Computed values

When CsCdTlCl6 (P312, no. 149) (biaxially strained by -1.5% in the (0001) plane) is calculated with MACE-MPA-0 (machine-learned potential), the volume is 37 Å³ per atom.
We ran optB88-vdW on Sc2Ni3Rh3B4 (Cmmm, no. 65) and found that its volume is 12 Å³ per atom.
We ran GGA-PBEsol on YAgTeSe (Cmm2) and found that its formation energy is -1.1 eV per atom.
We ran r²SCAN on Si6CSn2Ge3 (C2) (+0.8% biaxial strain in the (001) plane) and found that its lattice constant a is 12.24 Å, its lattice constant b is 5.541 Å, its lattice constant c is 7.774 Å, its density is 4.212 g/cm³, its mean distance to the nearest neighbour is 2.234 Å and its shortest distance from Ge to its first shell of neighbours is 2.358 Å.
We ran r²SCAN on Pt4Au (C2/m, no. 12) (remark: without LO-TO splitting) and found that its highest zone-center phonon is 178 cm⁻¹.
We ran LDA on ordered AuAlSe1.5Te0.5 (C2, no. 5) and found that its volume is 24 Å³ per atom.
When WAl (P4/mmm, no. 123) is calculated with HSEsol (remark: without LO-TO splitting), the highest zone-center phonon is 348 cm⁻¹.
When CsHgBrICl (P2_1/m, no. 11) is calculated with r²SCAN, the density is 4.424 g/cm³, the mean distance to the nearest neighbour is 2.762 Å, the lattice constant a is 7.936 Å, the lattice constant b is 6.648 Å, the lattice constant c is 8.830 Å and the β of the conventional cell is 111.9 °.
When CdGePAs (I212121) is calculated with SCAN+rVV10, the volume is 23 Å³ per atom.
When RhCo5 (P4/mmm) (on the lattice of RhCu5) is calculated with AM05, the density of states within about 0.2 eV of the Fermi level is 1.338 states/eV per atom, the spin polarisation near the Fermi level is -59.55 % and the largest spin moment on one atom is 1.762 μB.
When BaSrZnO2Br2 (Cm) is calculated with r2SCAN+D4 (remark: doubtful: it includes the strain energy of another functional's geometry), the formation energy is -2.5 eV per atom.
When ZrPdSi (Pnma, no. 62) is calculated with HSE03, the computed band gap is 0.0 eV.
When FeAlH6 (R-3, no. 148) is calculated with PET-OMat-S (machine-learned potential), the lowest optical phonon at the zone centre (negative if imaginary) is 131.5 cm⁻¹.
We ran rVV10 on AuTlI3Br (Cc, no. 9) and found that its shear modulus (Hill average) is 5.57 GPa, its Young's modulus (Hill average) is 15.06 GPa, its highest zone-centre vibration of the computed cell is 189.8 cm⁻¹, its energy of mixing from AuTlBr4 and AuTlI4 in the C2/m structure is 1.050 meV/atom, its Poisson's ratio (Hill average) is 0.353 and its longitudinal speed of sound in a polycrystal is 1.980 km/s.
When SrGe2Te3 (P-3m1, no. 164) is calculated with MS0, the formation energy is -0.6 eV per atom.
When CaTiN2 (R-3m, no. 166) (constrained to the CaHfN2 lattice) is calculated with WC (remark: doubtful: the gap is so narrow that the bands may be crossed or inverted), the computed band gap is 0.1 eV.
We ran GGA-PBEsol on ordered Hf1.5Ti0.5BiP (P3m1, no. 156) and found that its density of states within about 0.2 eV of the Fermi level is 0.290 states/eV per atom, its shear modulus (Hill average) is 67.48 GPa, its Young's modulus (Hill average) is 170.4 GPa, its elastic constant C11 is 179.3 GPa, its elastic constant C12 is 78.96 GPa and its elastic constant C13 is 92.60 GPa.
We ran HSE on ZrTa2C2 (Immm, no. 71) and found that its lowest optical phonon at the zone centre (negative if imaginary) is 158.7 cm⁻¹.
When FrOsF6 (R-3, no. 148) is calculated with r2SCAN+rVV10 (remark: doubtful), the electron effective mass is 5.65 electron masses.
We ran mBEEF on YTi2Al4 (I4/mmm, no. 139) and found that its volume is 18 Å³ per atom.
We ran PET-OMat-S (machine-learned potential) on Sc3PtZn2 (P-3m1, no. 164) and found that its formation energy is -0.7 eV per atom.
When Ag3AlGa2O6 (C2/m, no. 12) is calculated with HSE, the formation energy is -1.5 eV per atom.
When Ca3SiO (Imma, no. 74) is calculated with GGA-PBEsol, the bulk modulus is 64 GPa.
We ran r²SCAN on PdAg2Sn4 (R-3m, no. 166) (constrained to the PdCu2Sn4 lattice) and found that its density of states within about 0.2 eV of the Fermi level is 0.349 states/eV per atom.